DFT results

compound & symmetry & functional & E_form [eV per atom] \\
\hline
NbPt & P4/nmm & r2SCAN & -0.6 \\